First-principles data

Compound; Space group; Method; Calculated onset above band gap [eV]; Onset of direct absorption at 10 per μm [eV]; Direct absorption at 589 nm [per μm]; Efficiency of an ideal solar cell 0.5 μm thick by direct absorption [%]
RaMnS3; P6_3/mmc, No. 194; r2SCAN shifted to the HSE06 gap; 0.51; 1.89; 16; 17.7